Calculated properties

- Al₄TaTi (010) surface (space group Cmcm), 6.1 Å thin film: MACE-MPA-0 (machine-learned potential) γ_surf 1.86 J m⁻²
- IrWNbO₉ (space group P3), neutral point defect Nbᵢ, 36-atom supercell, referenced to the pure elements: r²SCAN+SOC (remark: doubtful: it includes the strain energy of another functional's geometry) formation energy E_f -9.40 eV